Simulation summary

crystal	space group	functional	refractive index at 589 nm (across c)	refractive index at 589 nm (along c)
LiYMgCl₆	P3̄1c	r2SCAN shifted to the HSE06 gap	1.76	1.74